| Compound | Space group | System | Method | Mean S 2p3/2 core-level binding energy from core-hole calculations [eV] | Largest S 2p3/2 core-level shift between any two sites [eV] |
|---|---|---|---|---|---|
| monoclinic Zn5Al2S8 (zinc aluminum sulfide) | #5 | element: S | r2SCAN, with a core hole | 160.99 | 1.10 |